The (11-20) face of rubidium bismuth fluoride (RbBiF₆) [R-3] (d_slab = 11.7 Å) was studied in HISS (remark: doubtful: it includes the strain energy of another functional's geometry), where its surface energy σ equals 0.07 J/m2.

The (10-10) surface of Cs5CuBi2 [R-3m] (5.6 Å film) was studied in r2SCAN, where its surface energy σ equals 0.21 J/m2.

The (100) surface of LaPtPdGa2 [P4/nmm] (6.5 Å film) was studied in PET-OMat-S (machine-learned potential), where its surface energy σ equals 0.98 J/m2.

The (100) face of Mo-Ni compound MoNi₈ [I4/mmm] (d_slab = 11.2 Å) was studied in PBEsol (remark: doubtful: the cells may be in different spin or electronic states, so their differences needn't come from the stated change), where its surface energy σ equals 2.77 J/m2.

The (110) face of Fe-Pt compound Fe₄Pt [I4/m] (d_slab = 9.2 Å) was studied in EAM (force field), where its surface energy σ equals 2.12 J/m2.

The (10-10) surface of Cs2BiF6 [P-3m1] (22.4 Å film) was studied in r2SCAN+SOC (remark: doubtful: it includes the strain energy of another functional's geometry), where its surface energy σ equals 0.17 J/m2.

Within PBEsol, a BaSiF₆(11-20) slab [R-3m] (d_slab = 7.2 Å) is found to have a surface energy σ of 0.25 J/m2.

Within BLYP, the (111) surface of YbPb3 [Pm-3m] (8.3 Å film) (remark: doubtful: it includes the strain energy of another functional's geometry) is found to have a surface energy σ of 0.20 J/m2.

Within r2SCAN, a K₂MgH₃F(001) slab [Immm] (d_slab = 13.3 Å) is found to have a surface energy σ of 0.15 J/m2.

The (010) face of scandium iron cobalt antimonide (ScFeCo₂Sb₂) [Pmn2₁] (d_slab = 8.2 Å) was studied in PBEsol, where its surface energy σ equals 1.56 J/m2.

Within PET-OMat-S (machine-learned potential), an ordered NbW₀.₅Mo₀.₅C₂(11-20) slab [P3m1] (d_slab = 7.4 Å) is found to have a surface energy σ of 2.89 J/m2.

a HgC₄N₂H₄Br₂(100) slab [C2/m] (d_slab = 17.9 Å) was studied in MS2 (remark: doubtful: it includes the strain energy of another functional's geometry), where its surface energy σ equals 0.06 J/m2.

Within PBEsol, an ordered W₀.₅Mo₀.₅Al(110) slab [P4mm] (d_slab = 11.4 Å) is found to have a surface energy σ of 2.09 J/m2.

The (110) face of Ti-V-Co compound Ti₃VCo₄ [P4/mmm] (d_slab = 4.1 Å) was studied in PBEsol, where its surface energy σ equals 2.05 J/m2.

The (110) face of Co-Pt compound CoPt₄ [I4/m] (d_slab = 4.3 Å) was studied in PBEsol+SOC, where its surface energy σ equals 2.51 J/m2.

The (001) face of silver telluride (Ag₃Te₂) [P-42₁m] (d_slab = 10.2 Å) was studied in r2SCAN, where its surface energy σ equals 0.26 J/m2.

Within vdW-DF3-opt1, the (110) face of V-Mo-Au compound V₂MoAu [P4/mmm] (d_slab = 8.8 Å) (remark: doubtful: it includes the strain energy of another functional's geometry) is found to have a surface energy σ of 2.26 J/m2.

Within LDA, the (010) surface of orthorhombic Cu2GeSe3 [Imm2] (11.7 Å film) is found to have a surface energy σ of 0.47 J/m2.

Within HSEsol+SOC, the (11-20) face of molybdenum ruthenium germanide (MoRuGe) [P-6m2] (d_slab = 6.3 Å) (remark: doubtful: it includes the strain energy of another functional's geometry) is found to have a surface energy σ of 2.67 J/m2.

The (110) face of rubidium cadmium zinc oxide (Rb₂CdZn₂O₄) [C2/m] (d_slab = 13.1 Å) was studied in HSE06 (remark: doubtful: the reference from which the result counts may be unsound), where its surface energy σ equals 0.40 J/m2.

Within r2SCAN, the (11-20) surface of ScIn2N3 [P3m1] (3.5 Å film) is found to have a surface energy σ of 1.38 J/m2.

The (001) face of La-Ni-Au compound LaNiAu₂ [Cmcm] (d_slab = 3.7 Å) was studied in PET-OMat-S (machine-learned potential), where its surface energy σ equals 1.12 J/m2.

The (100) face of iron oxide (Fe₅O₈) [C2/m] (d_slab = 14.3 Å) was studied in PBEsol, where its surface energy σ equals 0.93 J/m2.

The (010) face of cesium chloride (CsCl₂) [C2/m] (d_slab = 4.7 Å) was studied in HSE03 (remark: doubtful: it includes the strain energy of another functional's geometry), where its surface energy σ equals 0.18 J/m2.

Within HSE03, the (010) face of cesium vanadium chloride (CsVCl₆) [C2/m] (d_slab = 10.3 Å) (remark: doubtful: it includes the strain energy of another functional's geometry) is found to have a surface energy σ of 0.03 J/m2.

The (10-10) face of La-Rh-Ga compound LaRhGa [P-62m] (d_slab = 18.4 Å) was studied in HSE06 (remark: doubtful: it includes the strain energy of another functional's geometry), where its surface energy σ equals 1.08 J/m2.

an AlB2-type GdB₂(11-20) slab (d_slab = 8.2 Å) was studied in LDA (remark: doubtful: it includes the strain energy of another functional's geometry), where its surface energy σ equals 2.19 J/m2.

Within vdW-DF2, a Na₃Sr₂CaSb₂Bi(010) slab [Amm2] (d_slab = 13.9 Å) (remark: doubtful: it includes the strain energy of another functional's geometry) is found to have a surface energy σ of 0.61 J/m2.

a Ga₂SSe₂(010) slab [Cm] (d_slab = 7.5 Å) was studied in LDA (remark: doubtful: it includes the strain energy of another functional's geometry), where its surface energy σ equals 0.53 J/m2.

The (11-20) face of Ba-Pt-Cu compound Ba₂PtCu [R3m] (d_slab = 8.9 Å) was studied in PBEsol, where its surface energy σ equals 0.61 J/m2.

a SrSbS₂I(010) slab [P2₁/m] (d_slab = 15.7 Å) was studied in LDA (remark: doubtful: it includes the strain energy of another functional's geometry), where its surface energy σ equals 0.28 J/m2.

The (101) face of Mn-Pd-Al compound MnPd₄Al₅ [P4/mmm] (d_slab = 11.8 Å) was studied in PET-OMat-S (machine-learned potential), where its surface energy σ equals 1.61 J/m2.